## SiP, 2D slab, ε_biax = +2% in plane
HSE06@PBE results
calculated band gap Eg: 2.3 eV